First-principles data

## GeK2MgS4 (space group C2), (100) surface plane, 7.1 Å film
HISS+SOC results
remark: doubtful: it includes the strain energy of another functional's geometry
surface energy: 0.15 J/m^2